First-principles data

KNiCl3 (space group Pm-3m), on the lattice of KHgCl3 / DFT-HSE06 / calculated VBM–CBM gap 2.75 eV